Calculated properties

In the lab, YbS (Fm-3m) shows a zone-centre LO phonon of 276 cm⁻¹ (77 K, IR).
Q: What does HSEsol give for rock-salt ytterbium(II) sulfide (Fm-3m)?
A: The highest Γ-point phonon frequency including LO-TO splitting is 270 cm-1 and the wavenumber of the LO mode at the zone centre is 270 cm-1.

Task: estimate the DFT-LDA result for cubic SrTiO3 (Pm-3m).
Answer: highest Γ-point phonon frequency including LO-TO splitting 790 cm-1

As measured, CdF2 (Fm-3m) has a zone-centre LO phonon of 394 cm⁻¹ (fluorite, single crystal, infrared).
Task: estimate the r2SCAN meta-GGA result for fluorite cadmium difluoride.
Answer: highest Γ-point phonon frequency including LO-TO splitting 388 cm-1 and wavenumber of the LO mode at the zone centre 388 cm-1

Q: What does revPBE+D3 give for NaCl-type indium(II) telluride (remark: the same as without the splitting, since it is a metal in revPBE+D3)?
A: The highest Γ-point phonon frequency including LO-TO splitting is 97.4 cm-1.

Task: estimate the BLYP result for Be (P63/mmc) (remark: the same as without the splitting, since it has no polar mode).
Answer: highest Γ-point phonon frequency including LO-TO splitting 647 cm-1

Task: estimate the HSE06 hybrid DFT result for CdSiP2 (I-42d).
Answer: highest Γ-point phonon frequency including LO-TO splitting 515 cm-1

Task: estimate the AM05 result for Ti2AlC MAX phase (P63/mmc) (remark: the same as without the splitting, since it is a metal in AM05).
Answer: highest Γ-point phonon frequency including LO-TO splitting 668 cm-1

In the lab, CdS (P63mc) shows a zone-centre LO phonon of 300 cm⁻¹ (wurtzite, E1).
Task: estimate the HSE06 hybrid DFT result for wurtzite CdS (P63mc).
Answer: highest Γ-point phonon frequency including LO-TO splitting 297 cm-1

Q: What does r2SCAN meta-GGA give for α-sodium tetrathiophosphate?
A: The highest Γ-point phonon frequency including LO-TO splitting is 562 cm-1.

When RbBr (Fm-3m) is measured, the zone-centre LO phonon is 3.804 THz.
Task: estimate the BLYP result for rock-salt rubidium bromide.
Answer: highest Γ-point phonon frequency including LO-TO splitting 111 cm-1 and wavenumber of the LO mode at the zone centre 111 cm-1

Q: What does MS2 give for 1T-titanium(IV) selenide (remark: the same as without the splitting, since it is a metal in MS2)?
A: The highest Γ-point phonon frequency including LO-TO splitting is 309 cm-1.

Q: What does B3LYP give for perovskite YTiO3?
A: The highest Γ-point phonon frequency including LO-TO splitting is 683 cm-1.

Experimentally, AlAs (F-43m) has a zone-centre LO phonon of 402 cm⁻¹ (zincblende).
Task: estimate the B3LYP result for cubic aluminium arsenide.
Answer: highest Γ-point phonon frequency including LO-TO splitting 393 cm-1 and wavenumber of the LO mode at the zone centre 393 cm-1

Q: What does PBEsol+U, on the crystal relaxed again in that give for zinc-blende manganese monosulfide?
A: The highest Γ-point phonon frequency including LO-TO splitting is 338 cm-1 and the wavenumber of the LO mode at the zone centre is 338 cm-1.

Task: estimate the r2SCAN+D3 result for spinel CdCr2O4 (Fd-3m) (remark: with HSE06's ε∞).
Answer: highest Γ-point phonon frequency including LO-TO splitting 697 cm-1

Q: What does RPBE give for stibnite Sb2S3 (Pnma) (remark: it relaxed far from the starting structure)?
A: The highest Γ-point phonon frequency including LO-TO splitting is 344 cm-1.